Computed values

HSE06 ΔSCF on r2SCAN+rVV10 geometries predicts that a surface Hf atom (bonded to 6 O, and to O of the adsorbate; 1.9 Å below the adsorbate-free surface's top heavy atom) beside reacted HCOOH (split into CHO2 (on Hf) and H (on O)) on hydroxylated monoclinic HfO2(-111) slab carrying 2.3 terminal OH groups, 2.3 bridging OH groups and 2.3 H2O molecules per square nanometer of surface (adsorbate coverage of 0.76 per nm²) (remark: its lab check passed, but had no case like this; its calibration, in a metal, may not carry over; other products may be lower; less sure for a transition metal in a compound) has a core-level Hf 4f7/2 binding energy (from the vacuum level of the adsorbate-free surface, calibrated to one measured line) of 21.09 eV.